Computed values

formula, case, theory, remark, square of the thickness-mode electromechanical coupling factor kt [%]
wurtzite Al0.67Sc0.33N alloyed with Ga at 33.3% of the cation sites, "stress-free, one quasi-random Sc16Al16Ga16N48 cell", r2SCAN, the same calculation in r2SCAN+rVV10 missed its lab check, 13.1
wurtzite-type AlN with calcium substituted on 8.33% and hafnium on 8.33% of the cation sites, "(0001) film at 0% biaxial strain, one quasi-random Al40Ca4Hf4N48 cell", PBEsol, the same calculation in r2SCAN+rVV10 missed its lab check, 10.8
anion-substituted WZ Al0.67Sc0.33N ([As] = 2.08% of anions), "stress-free, one quasi-random Al32Sc16N47As cell", r2SCAN, the same calculation in r2SCAN+rVV10 missed its lab check, 17.0
wurtzite AlN alloyed with Lu at 4.17% of the cation sites, "stress-free, one quasi-random Al46Lu2N48 cell", PBEsol, the same calculation in r2SCAN+rVV10 missed its lab check, 8.5
wurtzite Al0.75Sc0.25N alloyed with Ga at 8.33% of the cation sites, "(0001) film at +2% biaxial strain, one quasi-random Al32Sc12Ga4N48 cell", PBEsol, the same calculation in r2SCAN+rVV10 missed its lab check, 26.7
wurtzite-type AlN with strontium substituted on 8.33% and zirconium on 8.33% of the cation sites, "stress-free, one quasi-random Al40Sr4Zr4N48 cell", HSE06, the same calculation in r2SCAN+rVV10 missed its lab check, 6.8
wurtzite-type AlN with boron substituted on 16.7% and lutetium on 16.7% of the cation sites, "stress-free, one quasi-random Al32B8Lu8N48 cell", HSE06, the same calculation in r2SCAN+rVV10 missed its lab check, 8.6
wurtzite ZnO with gallium substituted on 4.17% of cation sites and a compensating cation-vacancy concentration of 2.08% of cation sites, "stress-free, one quasi-random Zn45Ga2O48 cell", LDA, not checked against measurements, 7.2
wurtzite-type GaN with beryllium substituted on 12.5% and silicon on 12.5% of the cation sites, "stress-free, one quasi-random Ga36Be6Si6N48 cell", LDA, not checked against measurements, 1.1
wurtzite ZnO alloyed with Be at 25% of the cation sites, "(0001) film at +1% biaxial strain, one quasi-random Zn36Be12O48 cell", r2SCAN, not checked against measurements, 7.0
wurtzite AlN with Zn on 8.33% of the cation sites and Zr on 8.33% of the cation sites, "(0001) film at -1% biaxial strain, one quasi-random Al40Zn4Zr4N48 cell", LDA, the same calculation in r2SCAN+rVV10 missed its lab check, 7.8
"wurtzite ZnO doped with Mg (50% of all cation sites), with the dopants filling adjacent c-planes in sequence", "stress-free, Zn24Mg24O48 cell", LDA, not checked against measurements, 16.6
wurtzite AlN with Lu on 16.7% of the cation sites, "(0001) film at -3% biaxial strain, one quasi-random Al40Lu8N48 cell", LDA, the same calculation in r2SCAN+rVV10 missed its lab check, 4.5
wurtzite-type AlN with boron substituted on 4.17% and lanthanum on 4.17% of the cation sites, "stress-free, one quasi-random Al44B2La2N48 cell", HSE06, the same calculation in r2SCAN+rVV10 missed its lab check, 6.8
wurtzite Al0.67Sc0.33N alloyed with B at 2.08% of the cation sites, "stress-free, one quasi-random Al31Sc16BN48 cell", LDA, the same calculation in r2SCAN+rVV10 missed its lab check, 27.0
wurtzite GaN with Sr on 16.7% of the cation sites and Ge on 16.7% of the cation sites, "stress-free, one quasi-random Ga32Sr8Ge8N48 cell", r2SCAN+rVV10, not checked against measurements; linear only in small fields; linear only in small strains; functionals disagree widely, 2.0
wurtzite Al0.75Sc0.25N alloyed with In at 16.7% of the cation sites, "stress-free, one quasi-random Al28Sc12In8N48 cell", LDA, the same calculation in r2SCAN+rVV10 missed its lab check, 14.0
wurtzite ZnO with Ca on 8.33% of the cation sites, "(0001) film at +1% biaxial strain, one quasi-random Zn44Ca4O48 cell", r2SCAN, not checked against measurements, 14.7
wurtzite AlN with hafnium substituted on 6.25% of cation sites and a compensating cation-vacancy concentration of 2.08% of cation sites, "(0001) film at +2% biaxial strain, one quasi-random Al44Hf3N48 cell", LDA, the same calculation in r2SCAN+rVV10 missed its lab check, 20.0
wurtzite-type AlN with magnesium substituted on 16.7% and germanium on 16.7% of the cation sites, "stress-free, one quasi-random Al32Mg8Ge8N48 cell", HSE06, the same calculation in r2SCAN+rVV10 missed its lab check, 6.0
wurtzite AlN alloyed with Sc at 33.3% of the cation sites, "stress-free, one quasi-random Al32Sc16N48 cell", LDA, the same calculation in r2SCAN+rVV10 missed its lab check, 26.4
wurtzite Al0.75Sc0.25N alloyed with Y at 2.08% of the cation sites, "stress-free, one quasi-random Al35Sc12YN48 cell", LDA, the same calculation in r2SCAN+rVV10 missed its lab check, 19.2
wurtzite GaN alloyed with B at 12.5% of the cation sites, "stress-free, one quasi-random Ga42B6N48 cell", PBEsol, not checked against measurements; functionals disagree widely, 0.4
wurtzite Al0.75Sc0.25N alloyed with Ga at 16.7% of the cation sites, "(0001) film at 0% biaxial strain, one quasi-random Al28Sc12Ga8N48 cell", LDA, the same calculation in r2SCAN+rVV10 missed its lab check, 15.1
wurtzite AlN alloyed with In at 4.17% of the cation sites, "stress-free, one quasi-random Al46In2N48 cell", LDA, the same calculation in r2SCAN+rVV10 missed its lab check, 7.4
wurtzite-type AlN with magnesium substituted on 4.17% and tin on 4.17% of the cation sites, "stress-free, one quasi-random Al44Mg2Sn2N48 cell", LDA, the same calculation in r2SCAN+rVV10 missed its lab check, 8.3
wurtzite ZnO alloyed with Be at 41.7% of the cation sites, "stress-free, one quasi-random Zn28Be20O48 cell", r2SCAN+rVV10, not checked against measurements, 3.1
anion-substituted WZ Al0.75Sc0.25N ([P] = 8.33% of anions), "stress-free, one quasi-random Al36Sc12P4N44 cell", HSE06, the same calculation in r2SCAN+rVV10 missed its lab check, 13.9
wurtzite Ga0.75Sc0.25N alloyed with La at 2.08% of the cation sites, "stress-free, one quasi-random Ga35Sc12LaN48 cell", PBEsol, not checked against measurements, 7.4
wurtzite AlN alloyed with La at 16.7% of the cation sites, "(0001) film at +1% biaxial strain, one quasi-random Al40La8N48 cell", PBEsol, the same calculation in r2SCAN+rVV10 missed its lab check, 6.2
wurtzite AlN alloyed with In at 33.3% of the cation sites, "(0001) film at 0% biaxial strain, one quasi-random Al32In16N48 cell", r2SCAN+rVV10, this method missed its lab check, 5.3
wurtzite AlN with 4.17% Si on the cation sublattice and 4.17% C on the anion sublattice, "stress-free, one quasi-random Al46Si2C2N46 cell", r2SCAN, the same calculation in r2SCAN+rVV10 missed its lab check, 6.3